Simulation summary

free-standing rhombohedral (R3) HfO2(111) slab with 5 cation layers, indices based on a 5.1 × 5.1 × 5.1 Å cell, 4 H2O uptake on each face per 44 Å² cell, faces named relative to the as-cut polar direction | r²SCAN+rVV10 (remark: not checked against measurements; the film left that phase as it relaxed, and what it became depends on the search) | change from the bulk in the spacing between cation layers 4 and 5 (counted from the polarization's positive face): 2.7 %